Computed values

| crystal | space group | system | expt. | functional | remark | calculated minimum direct band gap [eV] |
|---|---|---|---|---|---|---|
| ordered Sc$_{0.6}$In$_{0.2}$Al$_{0.2}$N | No. 160 | - | - | LDA | - | 1.549 |
| MgCdTe2 | R3m | -3% biaxial strain in the (0001) plane | - | GW (G0W0@PBE) | - | 2.286 |
| ordered W$_{0.5}$Mo$_{0.5}$O$_3$ | No. 25 | +1.2% (001) biaxial strain | - | GGA-PBE | - | 0.633 |
| ordered PbHf$_{0.5}$Ti$_{0.5}$O$_3$ | No. 99 | - | - | GGA-PBE | - | 2.821 |
| Cd$_2$ZnSeTe$_2$ | No. 156 | +1.6% (10$\bar{1}$0) biaxial strain | - | GGA-PBE | doubtful: the gap is so narrow that the bands may be crossed or inverted | 0.059 |
| ScN | P63/mmc | started as NiAs type | ScN (rock-salt, Fm-3m): smallest direct gap = 2.1 eV | GGA-PBE | doubtful: the gap is so narrow that the bands may be crossed or inverted | 0.029 |
| ordered Hf$_{0.5}$Zr$_{0.5}$O$_2$ | No. 88 | +4.5% (001) biaxial strain | - | r²SCAN | - | 3.976 |
| Cd2SeTe | P3m1 | +3% biaxial strain in the (0001) plane | - | PBE0@PBE | - | 1.505 |